Calculations on interstitial arsenic in Hf₃C₂O in C2/m, No. 12 with r2SCAN (remark: with one O atom pushed out of its site, with the framework broken) yield a binding energy of one added As atom of -2.29 eV.
With r2SCAN, we obtain for interstitial arsenic in NbV₂C₂ in R-3m, No. 166 a binding energy of one added As atom of -2.73 eV, a volume that one added As atom takes up of 17.0 Å³ and a change of the cell's net moment with one As atom added of 0.00 μB.
Calculations on interstitial arsenic in ordered CdTe₀.₅Se₀.₅ in P-4m2, No. 115 with r2SCAN+rVV10 yield a binding energy of one added As atom of -2.14 eV, a volume that one added As atom takes up of 30.6 Å³ and a change of the cell's net moment with one As atom added of 1 μB.
With r2SCAN, we obtain for interstitial As in Pt2Te in P63/mmc (remark: sensitive to the k-mesh, with the framework broken) a binding energy of one added As atom of -0.85 eV.
With r2SCAN, we obtain for interstitial As in Sc4HfN5 in Immm (remark: with one N atom pushed out of its site) a binding energy of one added As atom of -8.00 eV and a volume that one added As atom takes up of 26.1 Å³.
Calculations on interstitial arsenic in B-type Dy₂O₃ with r2SCAN (remark: with the framework broken) yield a binding energy of one added As atom of -5.23 eV.
With r2SCAN, we obtain for interstitial As in Hf2Ti3N4 in P-3m1 a binding energy of one added As atom of -1.35 eV, a volume that one added As atom takes up of 19.1 Å³ and a change of the cell's net moment with one As atom added of 0.00 μB.
With r2SCAN, we obtain for interstitial arsenic in Y₅Zr₃N₈ in R-3m, No. 166 (remark: with one N atom pushed out of its site, with the framework broken) a binding energy of one added As atom of -5.19 eV.
With r2SCAN+rVV10, we obtain for interstitial arsenic in ordered ZnTe₀.₇₅Se₀.₂₅ in P-43m, No. 215 a binding energy of one added As atom of -2.56 eV, a volume that one added As atom takes up of 32.9 Å³ and a change of the cell's net moment with one As atom added of 1 μB.
Calculations on an arsenic self-interstitial in BaZnBiAs in I4/mmm, No. 139 with r2SCAN+rVV10 yield a binding energy of one added As atom of -1.13 eV, a volume that one added As atom takes up of 29.0 Å³ and a change of the cell's net moment with one As atom added of 0.00 μB.